First-principles data

crystal & system & functional & remark & result \\
\hline
Si(100)-(2×1) with the dangling bond of each dimer atom saturated by H & band of the Si-H stretch of SiH bonded to three Si (one mode per cell) at the reacting site before the step Si-H* + SiMe3(NMe2) → Si-SiMe3* + HNMe2, 1.2 nm² cell & DFT (PBEsol) & - & mean length of the bonds involved in the stretch 1.506 angstrom \\
gaseous NiMe & name: methylnickel & binary-encounter-Bethe (BEB) theory on Hartree-Fock orbitals with an ωB97M-V threshold & not checked against measurements; Hartree-Fock's electronic state may differ from DFT's & maximum total electron ionization cross section σ$_{max}$ 6.27 Å²; electron energy at the ionization cross section maximum 72 eV \\
gas-phase negative ion formation via e⁻ + RuH$_{2}$F → RuH$_{2}$⁻ + F & - & ωB97M-V//ωB97X-D3(BJ) & not checked against measurements; a species has a lower, rearranged form & thermochemical onset at 0 K 3.14 eV \\
SiOCH model surface of methylated a-SiO$_{2}$ (2.8 Si-CH$_{3}$/nm², 1.4 OH/nm²) & reaction [C4H9O3P]H* + HfCl4 → [C4H9O3P]HfCl3* + HCl at a full inhibitor layer of butylphosphonic acid (bound by BuPO3H2 + OH* → PC4H10O3* + H2O; 0.7 per nm²), 1.45 nm² cell, gas at 10 Pa & transition-state theory on HSE06-D3(BJ)//r²SCAN+rVV10 & not checked against measurements; a chelated product may be lower; no saddle was found; one patch of a glass that a learned potential made; the products lie above the transition state; the slab may have a lower form; with estimated vibrations & log10(net TOF / s⁻¹) at 150 °C, without competing reactions 0.6; log10(net TOF / s⁻¹) at 250 °C, without competing reactions 3.5; log10(net TOF / s⁻¹) at 350 °C, without competing reactions 4.1 \\